## Li$_{2}$AuPO$_{4}$ in Pmn2$_{1}$, No. 31
a calculation of effective masses (r2SCAN on HSE06's structure, without spin-orbit coupling) results
holes' distance to the next band at their edge: 0.03 eV

## Hg$_{7}$Ge$_{5}$F$_{18}$ in P321, No. 150
r2SCAN+D4 results
formation energy: -1.91 eV/atom

## Zn$_{3}$Si$_{2}$P$_{4}$Te in C2, No. 5
r2SCANh results
calculated band gap: 1.82 eV

## Sr$_{3}$NbO$_{5}$ in P4/mmm, No. 123, (101) slab
r2SCAN+rVV10 results
surface energy: 1.07 J/m2

## HfTiB$_{4}$ in P6/mmm, No. 191, (10$\bar{1}$3) slab
DFT (r2SCAN) results
surface energy: 3.49 J/m2

## Mg4GeO6 in R-3m
hybrid DFT (HSE06) results
net magnetic moment: 0.00 μB/atom

## tetragonal silicon(IV) sulfide, temperature: 300
Boltzmann equation in PBEsol results
mean lattice thermal conductivity at 300 K by the Boltzmann equation in PBEsol: 10.53 W/(m K)
lattice thermal conductivity in its worst direction at 300 K by the Boltzmann equation in PBEsol: 9.89 W/(m K)
ratio of the best direction's lattice thermal conductivity to the worst's at 300 K by the Boltzmann equation in PBEsol: 1.19
mean width of the phonons, as a share of their frequency, at 300 K by the Boltzmann equation in PBEsol: 0.66 %
share of the lattice thermal conductivity that is tunnelling between modes at 300 K by the Boltzmann equation in PBEsol: 1.17 %

## ZrNbCN in P4/mmm, No. 123, spin-orbit: if heavy
linear response in r2SCAN results
electron-phonon coupling λ: 1.01

## MgNiPd$_{2}$O$_{6}$ in Cmmm, No. 65
r2SCAN+U results
volume: 10.4 Å³/atom

## PbTh$_{3}$O$_{8}$ in P4/nbm, No. 125
hybrid DFT (HSE06) results
calculated least direct gap: 3.75 eV
density: 9.96 g/cm³
energy above competing phases: 32 meV/atom

## Y$_{2}$Au$_{6}$Cd in I4/mmm, No. 139, (112) slab
DFT (PBEsol) results
work function: 4.07 eV

## CaScGe in Pnma, No. 62
DFT (r2SCAN) results
shear modulus: 35 GPa
Young's modulus: 86 GPa

## Pb7Bi4Te13 in P-1, temperature: 600, bands: hse06, carriers: electrons, doping: 19
strained cells' stresses (r2SCAN+rVV10) results
longitudinal modulus, as AMSET was given it: 60 GPa

## Zr$_{5}$Ga$_{3}$ in P6$_{3}$/mcm, No. 193
DFT (r2SCAN) results
formation energy: -0.58 eV/atom

## TaW2Si6 in C222
DFT (r2SCAN) results
volume: 13.7 Å³/atom

## Rh$_{5}$Si$_{3}$ in Pbam, No. 55, (010) slab
DFT (PBEsol) results
surface energy: 2.27 J/m2

## ZnGa$_{3}$Al$_{2}$As$_{6}$ in P31m, No. 157
DFT (r2SCAN) results
width of the hyperbolic range of photon energy: 0.00 eV
chroma C*: 11
lightness L*: 57
redness a*: 1
yellowness b*: -11
least plasma energy over polarisations: 2.22 eV

## BaSnGe in P21/c
DFT (r2SCAN) results
volume: 33.9 Å³/atom

## Pr$_{4}$W$_{8}$Si$_{8}$C$_{3}$ in P4/mmm, No. 123, (103) slab
DFT (r2SCAN) results
surface energy: 1.78 J/m2

## Tc$_{2}$GaAlGeSi in P4mm, No. 99
HSEsol results
electronic permittivity: 16.95
lowest optical vibration at Γ: 147 cm⁻¹
highest vibration at Γ, with the longitudinal shift: 454 cm⁻¹

## Cd$_{2}$OTe in I$\bar{4}$2d, No. 122
hybrid DFT (HSE06) results
calculated band gap: 0.48 eV

## Zr$_{8}$C$_{2}$N$_{3}$ in C2/m, No. 12
DFT (r2SCAN) results
net magnetic moment: 0.00 μB/atom

## Na$_{4}$WO$_{5}$ in P4$_{1}$, No. 76, temperature: 300
Boltzmann equation in PET-MAD, on a structure that the potential relaxed and DFT didn't results
share of the lattice thermal conductivity that is tunnelling between modes at 300 K by the Boltzmann equation in a learned potential: 23.69 %
share of the heat-carrying phonons' scattering that is by four-phonon collisions at 300 K by the Boltzmann equation in a learned potential: 6.4 %
free path beyond which half of the heat is carried at 300 K by the Boltzmann equation in a learned potential: 48.9 nm
lattice thermal conductivity along a at 300 K by the Boltzmann equation in a learned potential: 2.08 W/(m K)
lattice thermal conductivity along b at 300 K by the Boltzmann equation in a learned potential: 2.08 W/(m K)
lattice thermal conductivity along c at 300 K by the Boltzmann equation in a learned potential: 2.75 W/(m K)

## NaNbTe2 in P63/mmc
r2SCAN+rVV10 results
volume: 25.1 Å³/atom

## GeSiSe$_{4}$ in I$\bar{4}$, No. 82, (110) slab
r2SCAN+rVV10 results
surface energy: 0.52 J/m2

## monazite-type anhydrous calcium sulfate
DFT (r2SCAN) results
shear modulus: 28 GPa
Young's modulus: 73 GPa
experiment: CaSO4 (anhydrite, Cmcm): shear modulus 33.6 GPa, Young's modulus 87 GPa

## TaNbN2 in P-6m2, (20-23) surface
DFT (r2SCAN) results
surface energy: 2.89 J/m2

## RbScTi$_{2}$O$_{6}$ in R$\bar{3}$, No. 148
PBE0 results
volume: 16.1 Å³/atom

## ZnAlAsSe in R3m, No. 160, temperature: 300, grain: 20
Boltzmann equation in PET-MAD, on a structure that the potential relaxed and DFT didn't results
share of the lattice thermal conductivity that is tunnelling between modes at 300 K by the Boltzmann equation in a learned potential: 0.36 %
share of the heat-carrying phonons' scattering that is by four-phonon collisions at 300 K by the Boltzmann equation in a learned potential: 12.4 %
free path beyond which half of the heat is carried at 300 K by the Boltzmann equation in a learned potential: 104.1 nm
lattice thermal conductivity along a at 300 K by the Boltzmann equation in a learned potential: 20.04 W/(m K)
lattice thermal conductivity along b at 300 K by the Boltzmann equation in a learned potential: 20.04 W/(m K)
lattice thermal conductivity along c at 300 K by the Boltzmann equation in a learned potential: 17.06 W/(m K)

## Pa2NiB10 in Pbam
DFT (r2SCAN) results
net magnetic moment: 0.00 μB/atom

## Hf3Ti2GeB8 in P-6m2
DFT (r2SCAN) results
phonon-limited resistivity at 300 K along the best direction in r2SCAN: 13.89 μΩ cm
ratio of the highest to the lowest resistivity by direction in r2SCAN: 1.86
phonon-limited resistivity at 77 K by Ziman's formula in r2SCAN: 2.39 μΩ cm
rise of the phonon-limited resistivity with temperature at 300 K in r2SCAN: 0.401 % per K
Drude lifetime of the electrons at 300 K in r2SCAN: 19.5 fs
plasma energy in r2SCAN: 3.91 eV

## MgBe$_{2}$B$_{2}$ in P$\bar{3}$m1, No. 164
r2SCAN+rVV10 results
shear modulus: 36 GPa
Young's modulus: 98 GPa